We ran r2SCAN on Mn₂Co₄Ga (R-3m) and found that its energy of formation is -0.18 eV/atom.